Computed values

Within Stillinger-Weber (force field), SeZn (+2% uniaxial strain along [001]) is found to have an E_strain of 1.710 meV/atom and a uniaxial stress (tension positive) of 1.219 GPa. CInTi₂ MAX phase (+2% biaxial strain in the (0001) plane) was studied in PET-OMat-S (machine-learned potential), where its E_strain equals 11.39 meV/atom and its mean in-plane stress (negative in compression) equals 5.829 GPa.